Computed values

Formula	System	Method	Remark	Stable charge state across the a-InGaZnO4 band gap [e]
oxygen vacancy (V_O) after addition of H and F, in the interfacial region of amorphous SiO2 on amorphous InGaZnO4 (model 2)	5.7 angstroms inside the SiO2 (amorphous) from interface 1	DFT-HSE06	one site in one model; shallow levels aren't counted	0.00